Q: What does DD-r²SCAN + one-dimensional multiphonon theory with HSE06 coupling give for Si on Hf's site next to W on Hf's site in monoclinic HfO2 [P21/c] (net spin 0 μB at charge +2 and 1 μB at charge +1) (remark: from an extrapolated curve; other routes probably dominate; such values missed their lab check badly, and real capture can be far faster)?
A: The direct multiphonon capture cross-section at 300 K (electron capture at charge +2) is 1.9e-22 cm².